First-principles data

alpha-cristobalite SiO₂ (101) surface carrying 4.9 × 10¹⁴ single silanols/cm², band of the O-H stretch of OH bonded to Hf (the 2nd highest in wavenumber of 3 such; one mode per cell) at the reacting site before the step Hf-O-H* + SiH3(NiPr2) → Hf-O-SiH3* + HNiPr2 (earlier: HfCl4 binds at O-H and loses Cl as HCl, then H2O replaces the grafted group's Cl with OH, releasing HCl (three times)), 1.6 nm² per periodic cell by rev-vdW-DF2 -> mean bond length ⟨r⟩ of the stretching bonds 0.969 Å